First-principles data

tetragonal rutile tin(IV) oxide, Mg<sub>Sn</sub> defect, charge +1, spin 3/2, about Cs symmetry, nucleus: Sn with 6 O at 2.02 to 2.08 Å, 4.26 Å from the atom with the most spin, mean of 2 alike by PBEsol on HSE06 geometries (remark: a lower, rearranged state exists; the ground state is unsure; not a gapped ground state in this method) -> net spin within the atom's Voronoi cell -0.001 electrons
neutral Cr atom interacting with a neutral Ge atom in vacuum, lowest electronic state found, relative to the separated-atom limit by scalar-relativistic LDA (remark: not checked against measurements) -> interaction energy ΔE<sub>int</sub> at 1.2 Å 37.63 eV, interaction energy ΔE<sub>int</sub> at 1.3 Å 22.77 eV, interaction energy ΔE<sub>int</sub> at 1.4 Å 13.45 eV, interaction energy ΔE<sub>int</sub> at 1.5 Å 7.495 eV, interaction energy ΔE<sub>int</sub> at 1.6 Å 3.665 eV, interaction energy ΔE<sub>int</sub> at 1.8 Å -0.296 eV
monoclinic indium gallium zinc oxide in P2/m, Rh<sub>Ga</sub> defect, Ga and Zn ordered in rows, charge +1, spin 1/2, about Cs symmetry, nucleus: Zn with 4 O at 1.96 to 2.06 Å, 3.42 Å from the atom with the most spin, mean of 2 alike by PBEsol on HSE06 geometries (remark: the isotropic part lacks core polarization) -> ⁶⁷Zn Fermi contact parameter a 7.90 MHz, b(⁶⁷Zn) (hyperfine convention A∥ = a + 2b) 1.52 MHz
the aqueous cleavage of the Sn-O bond of Sn(CH3)(OH)2-OSn(OH)2CH3 (a cluster model of a tin-oxo resist) by H2O2 (keeping its O-O bond), 3 further explicit waters, etchant at 1 mol/L, a path on which the metal first binds the new group by LC-ωPBE-D3(BJ)/SMD//B3LYP-D4 (remark: this method missed its lab check; includes the metal's uptake of water; the metal may hold too few waters; forms with a further bridge, which can be much lower, were left out) -> free energy of the product complex with respect to the isolated reactants at 25 °C 10.6 kJ mol⁻¹
P-doped 2H-WS<sub>2</sub> (P63/mmc, 6.25% of S sites substituted, 2.3×10²¹ cm⁻³), bulk layered crystal, periodic array of neutral dopants, at the undoped r2SCAN+rVV10 lattice, site symmetry 3m by r2SCAN+rVV10 (remark: not checked against measurements) -> average first-shell distance around phosphorus 2.412 angstrom, shift of P away from its nominal lattice site 0.04 angstrom, avg. NN bond length of the replaced host atom (undoped) 2.409 angstrom
(0001) surface of β-Si<sub>3</sub>N<sub>4</sub> with NH<sub>2</sub> and NH coverages of 6.0 and 6.0 nm⁻², Hf atom (in H6HfN3; bonded to 3 N, and to 2 N of the surface) of the adsorbed product of the step N-Hf(NH2)2(NEtMe)* + NH3 → N-Hf(NH2)3* + HNEtMe (earlier: Hf(NEtMe)4 binds at N-H and loses NEtMe as HNEtMe, then NH3 replaces the grafted group's NEtMe with NH2, releasing HNEtMe (twice)), coverage 0.67 × 10¹⁴ cm⁻² by r2SCAN ΔSCF on r2SCAN+rVV10 geometries (remark: not checked against measurements; the product may have lower forms; less sure for a transition metal in a compound) -> Hf 4f7/2 XPS chemical shift vs. Hf bonded to 4 N in TEMAHf vapor -0.65 eV, initial-state part of the Hf 4f7/2 shift (relative to Hf bonded to 4 N in gaseous Hf(NEtMe)4) -0.17 eV, final-state (screening) part of the Hf 4f7/2 shift (relative to Hf bonded to 4 N in gaseous Hf(NEtMe)4) -0.48 eV
methylated a-SiO<sub>2</sub> representing SiOCH, with surface densities of 2.8 nm⁻² for Si-CH<sub>3</sub> and 1.4 nm⁻² for OH, inhibitor layer of dichlorodimethylsilane (bound by SiMe2Cl2 + H* → SiC2H6Cl* + HCl), 1.45 nm² periodic slab model by HSE06-D3(BJ)//r2SCAN+rVV10 (remark: r2SCAN+rVV10 missed its lab check on layers' densities and losses; another form might fill its gaps; one patch of a glass that a learned potential made; the slab may have a lower form; this layer may not form) -> areal density at saturation (limit: no sites left, or further molecules bound more than 0.5 eV less strongly than the first) 0.7 molecules per nm²
antipolar Pbca-ZrO<sub>2</sub> with 6.25% of the host cations replaced by aluminum and 1.56% of the oxygen sites left vacant to compensate, ε<sub>xx</sub> = ε<sub>yy</sub> = 0% referred to the polar phase's (111) plane, this phase's own lowest-energy orientation, one SQS realization, Zr<sub>30</sub>Al<sub>2</sub>O<sub>63</sub> by GGA-PBEsol (remark: not checked against measurements) -> ΔE relative to the polar Pca2_1 film 9.7 meV per formula unit
borophosphosilicate glass with three B and two P to 14 Si (modelled as Si28B6P4O75), one H2 molecule, at one cell's lowest site, centred 3.09 Å from the nearest atom of the undisturbed glass, closest contact H to O 2.74 Å by rev-vdW-DF2 on r2SCAN+rVV10 geometries (remark: not checked against measurements; the glass is a bond-switching model) -> binding energy of the dissolved species in the host (free gas as zero, negative if bound) -0.14 eV
the gas-phase dissociative ionization e⁻ + BCl(AsH3) → BCl + AsH3⁺ + 2 e⁻ by r2SCAN-D4//ωB97X-D3(BJ) (remark: not checked against measurements; the neutral has a lower form) -> thermochemical threshold at 0 K 9.80 eV
zinc-blende ZnSe in F-43m, F on Se's site by r2SCAN meta-GGA -> nearest-neighbour distance d<sub>NN</sub> of F (neighbour: Zn), charge +1 2.02 angstrom, off-centre displacement of the F atom at charge +1 0.64 angstrom
bare W(110) as against amorphous HfO<sub>2</sub> with 6.7 × 10¹⁴ OH/cm², initial uptake of tetrakis(dimethylamido)hafnium after the inhibitor (dimethylamino)trimethylsilane (100 Pa; a full layer wherever it stays), precursor gas at 10 Pa by transition-state theory on r2SCAN+rVV10 (no better than guessing on published processes) (remark: this method missed its lab check on sticking probabilities; first steps on ideal surfaces, not a film's selectivity; one patch of a glass that a learned potential made; the limits are for a further step that takes 1 s or no time; this approach missed its lab check on selectivity; uptake on HfO2 is rough; uptake on W(110) may be too high) -> log10 uptake-rate ratio, W(110) over HfO<sub>2</sub>, at 150 °C (lower bound) -6.8, log10 uptake-rate ratio, W(110) over HfO<sub>2</sub>, at 250 °C (lower bound) -5.4, upper bound of log_10(r_W(110)/r_HfO<sub>2</sub>), r = uptake rate, at 150 °C 6.1, upper bound of log_10(r_W(110)/r_HfO<sub>2</sub>), r = uptake rate, at 250 °C 5.2
diamond-cubic germanium, Li<sub>Ge</sub> defect, within the relaxation time approximation at 300 K, 1 × 10^20 defects per cm^3, each with charge -1 and 2 unpaired electrons, no scattering by free carriers by r2SCAN + T-matrix and Boltzmann transport (remark: this method missed its lab check on dopants that give free carriers; leaves out scattering by the defect's spin or reorientation; rough, as its electronic state depends on the k-points; rough, as an atom is too loosely held to be harmonic) -> frequency below which phonons contribute 50% of κ<sub>L</sub> 0.85 THz, MFP below which phonons contribute 50% of the lattice thermal conductivity 720 nm
AlMeCl2 adsorbed on Ir(111), with a quarter layer of O in fcc hollows (2×2), coverage 0.98 per nm², reacted: split into AlCl2 (on Ir and O) and CH3 (on O), 1 Al-C bond opened by r2SCAN+rVV10 (remark: not checked against measurements; counts from the monomer, though the vapour can be largely dimers; other products may be lower) -> reactive adsorption energy from the gas (negative if exothermic) -3.23 eV
face-centered cubic metallic rhodium, vacancy-mediated cobalt diffusion on the rhodium sublattice, path: the lowest for long-range travel by RPBE (remark: the same calculation in PBEsol missed its lab check) -> ΔV<sub>m</sub> (> 0 if the migration barrier rises under compression) 2.4 Å³, rate of change of the diffusion barrier with equibiaxial tensile strain in the (111) plane, lowest value over orientations -69 meV/%, rate of change of the diffusion barrier with equibiaxial tensile strain in the (111) plane, highest value over orientations -43 meV/%, minimum strain derivative of the migration barrier over orientations, uniaxial stress along [100] (tensile strain positive) -95 meV/%, (∂E<sub>m</sub>/∂ε)_max over orientations, uniaxial stress along [100], tension positive 26 meV/%
clean RuAl(110), Ti atom (bonded to 4 O, and to Ru of the surface) of intact adsorbed Ti(OMe)4, coverage 1.00 × 10¹⁴ cm⁻² by r2SCAN ΔSCF on r2SCAN+rVV10 geometries (remark: not checked against measurements; less sure for a transition metal in a compound) -> core-level Ti 2p3/2 binding-energy shift (relative to Ti bonded to 4 O in gaseous Ti(OMe)4, after adding the adsorbate-free surface's work function) -2.72 eV, initial-state part of the Ti 2p3/2 shift (relative to Ti bonded to 4 O in gaseous Ti(OMe)4, after adding the adsorbate-free surface's work function) 0.57 eV, final-state (screening) part of the Ti 2p3/2 shift (relative to Ti bonded to 4 O in gaseous Ti(OMe)4, after adding the adsorbate-free surface's work function) -3.29 eV